First-principles data

Within HSE06, C_i near the SiO2/4H-SiC interface on the polar c-plane faces (2.4 Å into the 4H-SiC from interface 2, the C face, (000-1), of 4H-SiC against SiO2, bonded to 2 C at charge +2, bonded to 2 C + 2 Si at charge -2) (remark: one site in one model; shallow levels aren't counted) is found to have a lowest-formation-energy charge state with the Fermi level at the valence band edge of 4H-SiC of 2 e and a stable charge state at the CBM of 4H-SiC of -1 e.

Within HSE06 on r2SCAN geometries, an O atom (neighbours Zn at 2.04 Å (which has 5 O), Zn at 2.05 Å (5 O), In at 2.12 Å (3 O), In at 2.20 Å (6 O); 2.85 Å from the defect) at an O vacancy holding one H (charge 0; as H on metal; the missing O was bonded to 3 In; nearest metals In at 2.0 Å, In at 2.2 Å, In at 2.4 Å, Zn at 3.4 Å and Zn at 3.5 Å) in a-InGaZnO (In:Ga:Zn = 3:1:2) (remark: a learned potential made the glass; it may ionize in a larger cell; this form is never the stable one in HSE06) is found to have a local s spin magnetization inside the PAW sphere of 0.006 electrons and an atomic p spin population (PAW sphere) of 0.044 electrons.

The reaction MoOCl4 → MoOCl3* + Cl* at a full inhibitor layer of (dimethylamino)trimethylsilane (bound by SiMe3(NMe2) → SiC5H14N* + ½ H2; 2.0 per nm²), less one molecule per cell, on bare W(110) surface (1.48 nm² cell) was studied in r2SCAN+rVV10, where its Bader charge of the reacting W atom at the transition state equals 0.20 e, its Bader charge of the reacting Mo atom at the transition state equals 1.19 e and its Bader charge of the reacting Cl atom at the transition state equals -0.63 e.

Within r2SCAN+rVV10, the reaction H* + H* → H2(g) (recombinative desorption) at two neighbouring top atoms (Ga-H and Ga-H) on H-covered GaN(0001), with one In atom in the nearest like top site that isn't bonded to the site (H on three top atoms in four, 1.05 nm² cell) (remark: not checked against measurements) is found to have an energy of reaction to the separated products of 2.41 eV.

Within scalar-relativistic r2SCAN, the Si + Hg system (two neutral atoms in free space) (lowest electronic state found, spin-unrestricted) is found to have a net number of unpaired spins at a separation of 1.2 Å of 2, a net number of unpaired spins at a separation of 1.3 Å of 2, a net number of unpaired spins at a separation of 1.4 Å of 2, a net number of unpaired spins at a separation of 1.5 Å of 2, a net number of unpaired spins at a separation of 1.6 Å of 2 and a net number of unpaired spins at a separation of 1.8 Å of 2.

Within PBE0-D3(BJ), gaseous WCl4 is found to have a dipole moment μ of 0.00 D, a HOMO energy level of -6.56 eV, a calculated HOMO–LUMO separation of 3.63 eV, a zero-point correction of 12.4 kJ/mol and a S° at 298 K of 379 J/(mol K).

interstitial hydrogen in amorphous Ga2O3 (mean over 26 sites with 2 Ga around the hydroxyl's O, Fermi level at the conduction band minimum, against ½H2) was studied in HSE06 (remark: a learned potential made the glass; not checked against measurements), where its defect formation energy E^f[X^q] for q = +1 equals 0.18 eV.

Within LAK + Boltzmann transport with a constant mean free path, cubic nickel zinc germanide (Ni2Zn3Ge) (space group No. 227) (r2SCAN structure) (remark: the same calculation in r2SCAN missed its lab check) is found to have an apparent charge-carrier density from the modulus of the mean Hall constant at 295 K of 2.69 ×10²² cm⁻³ and a μ_Hall/ℓ (T = 295 K, MFP ℓ in nm) of 1.72 cm2/V·s.

A surface Cl atom (bonded to Si; level with the surface's top heavy atom; one of 8 alike) of chlorine-passivated Si(100)-2×1 surface with a single Cl on every dimer atom was studied in r2SCAN ΔSCF on r2SCAN+rVV10 geometries, where its Cl 2p3/2 XPS binding energy on the vacuum scale with single-line experimental calibration equals 204.56 eV.

Within r2SCAN ΔSCF on HSE06 geometries, an N atom (bonded to 3 Si at 1.70 to 1.72 Å; 4.7 Å from the defect's centre; 3.7 Å into the amorphous Si4O5N2 from the interface) at interstitial H (charge -1; 4.2 Å into the amorphous Si4O5N2 from the interface) in a stack of Si(001)–Si4O5N2 interface (remark: atoms' shifts narrowly missed their lab check; one small model of the interface) is found to have a ΔE_B(N 1s) relative to the same atom in the defect-free system of -0.35 eV.

Within rev-vdW-DF2, B-doped Ru(10-10) (one substitutional dopant, site 0.7 Å below the surface) (remark: this method missed its lab check on pure metals) is found to have a substitutional impurity formation energy (μ_B set by gaseous BH3 minus 3/2 H2, μ_Ru by bulk solid Ru) of -0.28 eV and an E_segr from a like site at 4.6 Å depth to this site (negative if exothermic) of -1.21 eV.

Ge was studied in r²SCAN, where its frequency of the highest phonon mode equals 8.96 THz, its slow S-wave velocity V_S2 averaged over propagation directions equals 2.90 km/s, its speed of sound of the fast TA branch averaged over all directions equals 3.26 km/s and its longitudinal speed of sound v_L averaged over all directions equals 5.27 km/s.

Within PBEsol on HSE06 geometries, B on Si's site next to C on Si's site in α-quartz SiO2 (space group P3221) (charge 0, spin 1/2, about C1 symmetry) is found to have a total net spin on boron atoms of 0.00 electrons, a total net spin on carbon atoms of 0.00 electrons, a total net spin on oxygen atoms of 1.00 electrons and a total net spin on silicon atoms of 0.00 electrons.

Within scalar-relativistic r2SCAN, an isolated pair of neutral La and Os atoms (lowest electronic state found, positive if the Os end is positive) is found to have a dipole moment at a separation of 0.4 Å of -4.46 D, a dipole moment at a separation of 0.45 Å of -4.12 D, a dipole moment at a separation of 0.5 Å of -2.22 D, a dipole moment at a separation of 0.6 Å of -3.02 D, a dipole moment at a separation of 0.7 Å of -4.59 D and a dipole moment at a separation of 0.8 Å of 0.09 D.

a free-standing (010) film of 3 cation layers cut from monoclinic (P21/c) HfO2 (bare) was studied in r2SCAN+rVV10 (remark: not checked against measurements; it may have no barrier to the lower form; only metastable; the k-mesh can miss a band edge), where its χ (bulk CBM, two-surface average) equals 3.62 eV.

Within rev-vdW-DF2, solid C20H34Ge2N4 (SMILES CC[N]1[Ge][N](CC)c2cc3c(cc21)[N](CC(C)(C)C)[Ge][N]3CC(C)(C)C) (molecular crystal, space group P21/c, 4 formula units per primitive cell) is found to have a density ρ of 1.461 g cm⁻³ and a lattice parameter along the unique axis of 5.991 Å.